First-principles data

Formula, Case, Functional, Remark, Result
a-SiO2 (4.1 OH/nm²), "reaction Ru(tmm)(CO)3 → Ru(tmm)(CO)2* + CO (Ru(tmm)(CO)3 = tricarbonyl(trimethylenemethane)ruthenium) at a full inhibitor layer of (dimethylamino)dimethyl(octyl)silane (bound by SiMe2(nOct)(NMe2) + H* → SiC10H23* + C2H7N; 2.8 per nm²), less one molecule per cell,, 10 Pa gas pressure, 1.45 nm² cell", transition-state theory on rev-vdW-DF2//r2SCAN+rVV10, not checked against measurements; an unconfirmed saddle; one patch of a glass that a learned potential made; the reference layer relaxed to a lower form; the separated products may be too high; the slab has a lower form; with estimated vibrations, "log10 of the net rate per site in s⁻¹, ignoring competing reactions (150 °C) -17.5; log10 of the net rate per site in s⁻¹, ignoring competing reactions (250 °C) -14.5; log10 of the net rate per site in s⁻¹, ignoring competing reactions (350 °C) -12.4"
a-HfO2 (6.7 OH/nm²), "reaction O-H* + Y(MeCp)3 → O-Y(MeCp)2* + MeCpH (Y(MeCp)3 = tris(methylcyclopentadienyl)yttrium) at a full inhibitor layer of (dimethylamino)trimethylsilane (bound by SiMe3(NMe2) + H* → SiC3H9* + C2H7N; 2.5 per nm²), 10 Pa gas pressure, 1.19 nm² cell", transition-state theory on rev-vdW-DF2//r2SCAN+rVV10, "not checked against measurements; a surface atom is drawn up, over an unknown barrier; one patch of a glass that a learned potential made; with estimated vibrations", Arrhenius activation energy of desorption of the gaseous product (250 °C) 0.57 eV; log10 of the rate constant of desorption of the gaseous product in s⁻¹ (250 °C) 11.6
clean (100) surface of TiN, "reaction [C11H19O2]* + Ru(tmm)(CO)3 → [C11H19O2]Ru(tmm)(CO)2* + CO (Ru(tmm)(CO)3 = tricarbonyl(trimethylenemethane)ruthenium) at a full inhibitor layer of 2,2,6,6-tetramethyl-3,5-heptanedione (enol) (bound by Hthd → C11H19O2* + ½ H2; 1.7 per nm²), less one molecule per cell,, 1.78 nm² supercell", optB88-vdW//r2SCAN+rVV10, "not checked against measurements; a lower path may exist; a structure isn't fully relaxed; from a constrained structure, not a true saddle; its electronic state is in doubt", transition-state energy (relative to the separated reactants) 2.51 eV; activation barrier (from the adsorbed state) 3.86 eV